crystal & space group & theory & remark & p-type Fermi-level pinning energy relative to the valence band maximum [eV] & n-type doping limit below the CBM [eV] \\
\hline
Sc6MoO12 & R-3 & r2SCAN with HSE06 band edges & only lower bounds & 2.14 & 0.32 \\
monoclinic Cu2CdGeTe2Se2 & #5 & r2SCAN+rVV10 with HSE06 band edges & - & -0.08 & 0.26 \\
In7GeIrO8 & F-43m & r2SCAN with HSE06 band edges & - & 0.76 & -0.54 \\
BaTe & P63/mmc & r2SCAN+rVV10 with HSE06 band edges & only lower bounds & -0.73 & -1.41 \\